MnPd6In (space group P4/mmm) by DFT-r2SCAN => magnetic moment on the manganese atom 4.14 Bohr magnetons
CaRu2C2 (space group I4/mmm) by DFT-r2SCAN (remark: metallic, and in good metals electrons carry most of the heat) => K/G 2.23, longitudinal sound velocity vL 5.50 km/s, transverse acoustic velocity 2.91 km/s, average sound velocity 3.26 km/s, θD 400 K, minimum lattice thermal conductivity 1.1 W m⁻¹ K⁻¹
RbSbS2 (space group P-1) by r²SCAN+rVV10 => energy above the hull (EAH) 0.0 meV/atom, cohesive energy (E_coh) 3.32 eV atom⁻¹, density 3.85 g/cm³, formation enthalpy with spin-orbit coupling -0.868 eV atom⁻¹
BaMgZn (space group C2/m) by DFT-r2SCAN (remark: metallic, and in good metals electrons carry most of the heat) => K/G 2.51, longitudinal sound velocity vL 3.05 km/s, transverse acoustic velocity 1.55 km/s, average sound velocity 1.74 km/s, θD 163 K, minimum lattice thermal conductivity 0.34 W m⁻¹ K⁻¹
BaScF6 (space group R-3m) by DFT-r2SCAN => shortest Sc–F distance 2.01 Å, shortest Ba–F distance 2.73 Å
RbCu3F6 (space group C2) by DFT-HSE06 => calculated energy gap 0.0 eV
NaBaIrH6 (space group F-43m) by DFT-r2SCAN => energy above the hull (EAH) 0.0 meV/atom, cohesive energy (E_coh) 3.32 eV atom⁻¹, density 5.04 g/cm³, formation enthalpy with spin-orbit coupling -0.625 eV atom⁻¹
Pd4In3Sn (space group Im-3m) by DFT-r2SCAN => ε″ (interband, 0.5 eV) 52, ε″ (interband, 0.75 eV) 22, ε″ (interband, 1 eV) 19, ε″ (interband, 1.25 eV) 22, ε″ (interband, 1.5 eV) 15, ε″ (interband, 2 eV) 13
Li2PdI6 (space group P-31m) by r²SCAN+rVV10 => mean Li Bader volume 3.9 Å³, mean Pd Bader volume 16.4 Å³, mean I Bader volume 44.3 Å³
Mg7Al10 (space group R-3m) by DFT-r2SCAN => avg. Bader charge (Mg) 1.44 e, avg. Bader charge (Al) -1.01 e
ReSbOF10 (space group Cmmm) by r²SCAN+rVV10 => magnitude of CQ(Sb) 185 MHz, position of the highest-frequency peak in the antimony NQR spectrum 55.5 MHz, Vzz at the O nucleus -5.28 ×10²¹ V/m², O-site field-gradient asymmetry parameter 0.01, magnitude of CQ(O) 3.27 MHz, position of the highest-frequency peak in the oxygen NQR spectrum 0.980 MHz
BaSrMnS3 (space group Pnma) by r²SCAN+rVV10 => occupation n_5p per Ba atom 6.0, occupied Ba 5p band center relative to the valence band maximum -11.97 eV, occupation n_3d per Mn atom 5.4, occupied Mn 3d band center relative to the valence band maximum -2.32 eV, occupation n_3p per S atom 5.3, occupied S 3p band center relative to the valence band maximum -1.99 eV
Rb2Cd2PdCl8 (space group C2/m) by r²SCAN+rVV10 shifted to the HSE06 gap => refractive index (589 nm, 35° from c) 1.80, refractive index at 589 nm for light polarized along b 1.87, refractive index for 589 nm light polarised at an angle of 53° to the a-axis 1.96
ordered Hf0.25Zr0.75Se2 (space group R-3m) by r²SCAN+rVV10 => in-plane (ab) electron effective mass 0.42 m_0, c-axis electron effective mass 0.88 m_0
Cs3Fe2F9 (space group P63/mmc) by r²SCAN+U => average on-site plus induced spin moment μs per Fe 5 Bohr magnetons
B2 HoAu by DFT-r2SCAN => ε″ (interband, 3 eV) 6.7, ε″ (interband, 5 eV) 6.8
Hf2ZrTiN (space group P4/mmm) by DFT-r2SCAN => worst-axis ρ0λ 19.6 ×10⁻¹⁶ Ω m²
MnGe2O6 (space group P42/mnm) by r²SCAN+U => K/G 1.74, longitudinal sound velocity vL 8.69 km/s, transverse acoustic velocity 4.96 km/s, average sound velocity 5.51 km/s, θD 780 K, minimum lattice thermal conductivity 2.3 W m⁻¹ K⁻¹
CaCoIn4 (space group Pmma) by DFT-r2SCAN => occupation n_3d per Co atom 8.0, cobalt 3d band centre (filled states only, Fermi level at zero) -1.36 eV, occupation n_5s per In atom 1.2, indium 5s band centre (filled states only, Fermi level at zero) -5.56 eV, occupation n_5p per In atom 2.3, indium 5p band centre (filled states only, Fermi level at zero) -3.10 eV
In2NpCl6 (space group P42/mnm) by r²SCAN+rVV10 => energy separation to the next valence band of the same spin 0.31 eV
NdCoAsO (space group P4/nmm) by DFT-r2SCAN => elastic stiffness C11 213 GPa, elastic stiffness C12 59.2 GPa, elastic stiffness C13 73.0 GPa, elastic stiffness C33 124 GPa, elastic stiffness C44 49.2 GPa, elastic stiffness C66 67.4 GPa
TaCrSi4 (space group C2/m) by DFT-r2SCAN => magnitude of CQ(Cr) 8.16 MHz, position of the highest-frequency peak in the chromium NQR spectrum 4.39 MHz
Np2SnCl8 (space group C2/m) by r²SCAN+rVV10 => magnetic moment on the neptunium atom 3.70 Bohr magnetons
Tl2PbMgO6 (space group R3) by DFT-r2SCAN => conduction-band effective mass 0.15 m_0